According to r²SCAN, LuCuAs2 in P4/nmm has a centre of the filled Cu d states of -3.07 eV.
According to r²SCAN, La₃Cu₄Pb₄ in Immm has a centre of the filled Cu d states of -2.73 eV.
According to r²SCAN, B2 PdCu has a centre of the filled Cu d states of -1.95 eV.
At the r²SCAN level, Heusler Ni₂CuSb shows a centre of the filled Cu d states of -3.13 eV.